At the r2SCAN+rVV10 level, a surface W atom (bonded to 2 O and 10 W, and to N of the adsorbate; 1.0 Å below the adsorbate-free surface's top heavy atom) beside the adsorbed product of the step Ti(NMe2)4 → Ti(NMe2)3* + NMe2* on W(110)-(2×1)-O (θ = 1/2, 3-fold hollow sites) (surface coverage 0.88 nm⁻²) (remark: the product may have lower forms) shows a shortest bond length W-O of 2.08 Å, a longest bond length W-O of 2.11 Å, a shortest bond length W-W of 2.59 Å, a longest bond length W-W of 3.26 Å and a bond length W-N (to the adsorbate) of 2.23 Å.